First-principles data

formula & case & method & strongest attractive force pulling the tungsten atom back towards the surface [eV/Å] & outward normal displacement of W at peak force [angstrom] & angle between the flight direction and the surface normal as the W comes clear [degrees] & lateral kinetic energy of the W atom as it clears the surface [eV] & slab kinetic energy as the W atom clears the surface [eV] & maximum substrate atom displacement at the moment of W escape [angstrom] \\
\hline
half-monolayer O on W(110), (2×1) structure with O in threefold-coordinated hollow sites & recoil ejection of W from the surface, one trajectory following a 11.22 eV push of W directly away from the surface along its normal, 10 W-W and 1 W-O bonds holding it, 1.20 Å beneath the uppermost atom, 1.13 nm² cell at 0 K & r²SCAN molecular dynamics & 4.62 & 0.53 & 28 & 0.14 & 0.81 & 0.39 \\